{"compound": "tetragonal V3S2", "space_group": "I4/mmm", "method": "r2SCAN+D3(BJ)", "density of states within about 0.2 eV of the Fermi level [states/eV per atom]": 0.662}
{"compound": "rhombohedral Ga3RuMg2", "space_group": "R-3m", "system": "-2% biaxial strain in the (0001) plane", "method": "PBEsol+DMFT", "largest lasting moment of a d shell in the paramagnet [μB]": 0.079, "largest instantaneous moment of a d shell [μB]": 1.373, "mass enhancement of the quasiparticles": 1.076}
{"compound": "orthorhombic NiIrSi2", "space_group": "Pmn2_1", "method": "DFT-PBEsol", "bulk modulus [GPa]": 208}
{"compound": "orthorhombic ordered Mg0.5Cd1.5InBi", "space_group": "Fmmm", "method": "DFT (r2SCAN)", "volume [Å³ per atom]": 26}
{"compound": "Ca3WO6", "space_group": "P21/c", "system": "+1.2% biaxial strain in the (100) plane", "method": "hybrid DFT (HSE06)", "longest distance from Ca to its first shell of neighbours [Å]": 2.797, "strain normal to the (100) plane [%]": -0.839}
{"compound": "rhombohedral AlPt3", "space_group": "R-3m", "method": "DFT-PBEsol", "density of states within about 0.4 eV of the Fermi level [states/eV per atom]": 0.576}
{"compound": "orthorhombic MoW2Ta", "space_group": "Immm", "system": "at 4 GPa", "method": "hybrid DFT (HSE06)", "lowest optical phonon at the zone centre (negative if imaginary) [cm⁻¹]": 161.3}
{"compound": "tetragonal Cu2AgSbTe4", "space_group": "I-42m", "system": "-0.75% biaxial strain in the (110) plane", "method": "DFT (r2SCAN)", "lattice constant a [Å]": 6.217, "lattice constant c [Å]": 12.13, "density [g/cm³]": 6.144, "mean distance to the nearest neighbour [Å]": 2.617, "shortest distance from Te to its first shell of neighbours [Å]": 2.557, "longest distance from Te to its first shell of neighbours [Å]": 2.816}